Crystal & Space group & System & Method & Remark & Result \\
\hline
(100) AlAs$_4$In$_4$P surface & I-4m2 & 6.3 Å slab & DFT-HSE06 & - & ionization potential (IP) 5.40 eV \\
Sc4AgCu2Zn & R-3m & - & DFT-r2SCAN & - & unit-cell edge length a 4.676 Å; unit cell dimension c 22.97 Å \\
Ta-Mo compound Ta$_4$Mo & I4/mmm & (101) facet, 9.5 Å slab & DFT (LDA) & - & calculated electronic band gap 0.00 eV \\
Au2AlGaGe2Se8 & C2 & - & SCAN0 & doubtful: it includes the strain energy of another functional's geometry & ΔE$_{mix}$ vs. I-4 AuGaGeSe$_4$ and I-4 AuAlGeSe$_4$ 0.094 meV atom⁻¹ \\
AcHO & R-3m & neutral Ac interstitial, supercell of 24 atoms & mTASK & - & net spin magnetic moment per cell 1 μ_B; maximum atom-resolved spin moment 0.286 μ_B \\
Ta$_5$CdS$_{12}$ (tantalum cadmium sulfide) & P-62m & pair in the close arrangement & r²SCAN-L & doubtful: it includes the strain energy of another functional's geometry & defect pairing energy (negative when pairing is favourable) 0.753 eV \\
Y$_2$NbFeSi$_2$ (yttrium niobium iron silicide) & P-4m2 & Ru dopant on a Fe site, substitution level 1/4 & DFT (LDA) & doubtful: it includes the strain energy of another functional's geometry & ΔE$_{sub}$ -0.72 eV \\
Nb-W-Mo compound NbW$_2$Mo$_3$ & Cmmm & neutral Mo on the W site, 36-atom supercell, elemental reference states & r²SCAN+rVV10 & - & defect formation enthalpy ΔH$_f$ -0.02 eV \\